Within HSE06 ΔSCF on r²SCAN geometries, an O atom (neighbours In at 2.13 Å (which has 5 O), In at 2.15 Å (6 O), In at 2.25 Å (5 O), In at 2.35 Å (6 O); 2.44 Å from the defect) at an O vacancy holding one H (charge +1; as H on metal; the missing O was bonded to 4 In; nearest metals In at 2.3 Å, In at 2.4 Å, In at 2.5 Å, In at 2.6 Å and In at 3.5 Å) in In₂O₃ (amorphous) (remark: not checked against measurements; a learned potential made the glass; without the cell's charged background, about 0.2 eV higher per unit of positive charge) is found to have a ΔEB(O 1s) with respect to the pristine-film O average of -0.17 eV.

Within RPBE ΔSCF on r²SCAN+rVV10 geometries, an O atom (bonded to 3 Cu of the surface) of the adsorbed product of the step OH* → O* + H* (earlier: OH is adsorbed alone) on bare (111)-oriented copper surface (adsorbed at an areal density of 1.14/nm²) (remark: not checked against measurements; the product may have lower forms) is found to have an O 1s BE shift from O with 2 bonded H neighbors in H₂O vapor (WF of the adsorbate-free surface added) of -6.50 eV.

Within r²SCAN ΔSCF on HSE06 geometries, an O atom (bonded to 2 Si at 1.68 Å with an angle of 158°; 1.2 Å from the defect's centre; 0.5 Å into the Si0.75Ge0.25 from the Si0.75Ge0.25/SiO2 interface at the channel's upper face) at a Si vacancy (charge 0; 1.7 Å into the Si0.75Ge0.25 from the Si0.75Ge0.25/SiO2 interface at the channel's upper face) in a stack of HfO2/SiO2 on Si0.75Ge0.25(001) strained to Si (remark: atoms' shifts narrowly missed their lab check; one small model of the interface; the alloy is an ordered stand-in; atoms move off their sites; a final state kept from drawing electrons into an empty level) is found to have an O 1s binding energy shift with respect to the same atom without the defect of -0.02 eV.

Within r²SCAN ΔSCF, an O atom (of a hydroxyl; neighbours Zn at 1.93 Å (which has 4 O), Zn at 1.97 Å (3 O); H at 0.971 Å; 0.97 Å from the defect) at interstitial H (charge -1; as a hydroxyl; nearest metals Zn at 2.4 Å, Zn at 2.5 Å, Zn at 2.6 Å, Zn at 2.6 Å and Ga at 3.2 Å) in amorphous Ga-Zn-O with Ga:Zn = 1:2 (remark: a learned potential made the glass; metals trap two of the electrons, and in HSE06 such forms are almost never as stable as charge +1; includes a lasting rearrangement of the glass; without the cell's charged background, about 0.2 eV higher per unit of positive charge) is found to have a ΔEB(O 1s) with respect to the pristine-film O average of 0.86 eV.